Computed values

At the MACE-MPA-0 (machine-learned potential) level, the Mg-Pt-Al compound MgPt₅Al₂ [#139] shows an elastic stiffness c44 of 87.43 GPa, a Poisson's ratio (Voigt–Reuss–Hill average) of 0.321, a longitudinal sound velocity vl (polycrystalline) of 4.281 km/s, an isotropic aggregate VS of 2.200 km/s and a θD from elastic constants of 297.1 K. According to PET-OMAD-S (machine-learned potential), Y₃CBi [#127] (remark: doubtful) has an elastic stiffness c44 of 47.80 GPa, a Poisson's ratio (Voigt–Reuss–Hill average) of 0.208, a longitudinal sound velocity vl (polycrystalline) of 4.627 km/s, an isotropic aggregate VS of 2.810 km/s and a θD from elastic constants of 325.3 K.